Computed values

Calculations on As replacing S in HfS₃ in P2₁/m (2e site (0.03, 0.25, 0.83)) with r2SCAN+rVV10 with HSE06 band edges yield a (2+/3+) CTL above the VBM of 0.21 eV, a (2+/3+) CTL below the CBM of 1.76 eV, a (+/2+) CTL above the VBM of 0.47 eV, a (+/2+) CTL below the CBM of 1.50 eV, a (0/+) CTL above the VBM of 1.03 eV and a (0/+) CTL below the CBM of 0.94 eV.

Calculations on Ag replacing Cu in CuPN₂ in I4̄2d with r2SCAN with HSE06 band edges yield a (0/+) CTL above the VBM of 0.10 eV and a (0/+) CTL below the CBM of 3.19 eV.

Calculations on As replacing S in BiS₂ in C2/m (Wyckoff site 4i, x = 0.42, y = 0, z = 0.47) with DD-RSH-CAM yield a (+/3+) CTL above the VBM of 0.53 eV, a (+/3+) CTL below the CBM of 1.12 eV, a (-/+) CTL above the VBM of 0.57 eV and a (-/+) CTL below the CBM of 1.08 eV.

Calculations on a Ni interstitial defect in monoclinic As₂Se₃ with DD-RSH-CAM (remark: further charges may be stable) yield a (+/2+) CTL above the VBM of 1.62 eV and a (+/2+) CTL below the CBM of 0.62 eV.

With r²SCAN, we obtain for the complex formed by a Cd vacancy and Ag replacing Cd in zinc-blende CdTe (remark: Ag_Cd–v_Cd can rearrange into a lower defect) a (2-/-) CTL above the VBM of 0.50 eV.

Calculations on an oxygen–hafnium divacancy in HfZrO₄ in Pc (atomically ordered alloy) with PBE0 (remark: the host may rearrange around v_Hf–v_O(+1); the host may rearrange around v_Hf–v_O(0)) yield a (0/+) CTL above the VBM of 1.83 eV.

Calculations on K replacing Ba in Ba₄PtTi₂O₁₀ in Cmce (on the 8f position with (x, y, z) = (0, 0.23, 0.1)) with r2SCAN with HSE06 band edges (remark: further charges may be stable) yield a (-/0) CTL above the VBM of 0.76 eV and a (-/0) CTL below the CBM of 2.95 eV.

With PBE0, we obtain for the complex formed by a H interstitial defect and Hf replacing Al in α-Al₂O₃ in R3̄c a (0/2+) CTL above the VBM of 4.67 eV, a (-/0) CTL above the VBM of 7.93 eV and a (2-/-) CTL above the VBM of 8.32 eV.

With HSE, we obtain for a Se vacancy in AgCu₂TaSe₄ in P4̄2m a (0/+) CTL above the VBM of 0.05 eV, a (0/+) CTL below the CBM of 2.27 eV, a (-/0) CTL above the VBM of 2.14 eV and a (-/0) CTL below the CBM of 0.17 eV.

With HSE, we obtain for a S vacancy in Sr₂CuGaO₃S in P4/nmm (remark: further charges may be stable) a (0/2+) CTL above the VBM of 0.51 eV and a (0/2+) CTL below the CBM of 1.56 eV.

With r2SCAN with HSE06 band edges, we obtain for Li on Cd's site in CdZn3O4 in Pmn21 (remark: further charges may be stable) a (-/0) CTL above the VBM of 0.35 eV and a (-/0) CTL below the CBM of 1.63 eV.

Calculations on Al replacing Zn in Zn₂TeS in Cm (2a position with (x, y, z) = (0, 0, 0)) with r2SCAN with HSE06 band edges yield a (0/+) CTL above the VBM of 2.08 eV and a (0/+) CTL below the CBM of 0.02 eV.

Calculations on an Er vacancy in spinel Er₂MgSe₄ with r2SCAN+rVV10 with HSE06 band edges (remark: further charges may be stable; 4f levels left out) yield a (3-/2-) CTL above the VBM of 1.38 eV and a (3-/2-) CTL below the CBM of 0.80 eV.

With DD-RSH-CAM, we obtain for a H interstitial defect in Al₂MoO₆ in P4₂/mnm (remark: further charges may be stable) a (0/+) CTL above the VBM of 2.33 eV and a (0/+) CTL below the CBM of 0.71 eV.

With HSE, we obtain for C replacing N in ZnWN₂ in P6₃/mmc a (-/0) CTL above the VBM of 0.01 eV and a (-/0) CTL below the CBM of 0.95 eV.

Calculations on a H interstitial defect in BaMg₂Bi₂ in P3̄m1 with DD-RSH-CAM yield a (-/+) CTL above the VBM of 0.24 eV and a (-/+) CTL below the CBM of 0.99 eV.

Calculations on C on S's site next to Re on W's site in 2H-WS2 in P63/mmc with r²SCAN yield a (-/0) CTL above the VBM of 0.64 eV.

With HSE, we obtain for Li on Sm's site in Li3SmSb2 in P-3m1 (remark: further charges may be stable; 4f levels left out) a (-/0) CTL above the VBM of 0.00 eV, a (-/0) CTL below the CBM of 0.07 eV, a (2-/-) CTL above the VBM of 0.02 eV and a (2-/-) CTL below the CBM of 0.06 eV.

With HSE, we obtain for Al replacing Si in Cu₂CdSiTe₂Se₂ in Fmm2 a (-/0) CTL above the VBM of 0.04 eV and a (-/0) CTL below the CBM of 1.14 eV.

Calculations on a Sn-on-Ca antisite defect in Ca₆SnO₈ in Fm3̄m with HSE (remark: further charges may be stable) yield a (0/2+) CTL above the VBM of 3.29 eV and a (0/2+) CTL below the CBM of 1.62 eV.

With HSE, we obtain for interstitial Se in Zn5Se4S in R3m a (0/+) CTL above the VBM of 0.10 eV and a (0/+) CTL below the CBM of 2.36 eV.

With DD-RSH-CAM, we obtain for interstitial H in Cu2WO4 in P-1 a (0/+) CTL above the VBM of 1.69 eV, a (0/+) CTL below the CBM of 1.54 eV, a (-/0) CTL above the VBM of 2.98 eV and a (-/0) CTL below the CBM of 0.26 eV.

Calculations on Li replacing Hg in MgHgS₂ in P3m1 with r2SCAN with HSE06 band edges yield a (-/+) CTL above the VBM of 0.41 eV and a (-/+) CTL below the CBM of 1.31 eV.

Calculations on La replacing Ba in BaPt₂S₃ in P4₁2₁2 with r2SCAN with HSE06 band edges yield a (0/+) CTL above the VBM of 2.02 eV and a (0/+) CTL below the CBM of 0.05 eV.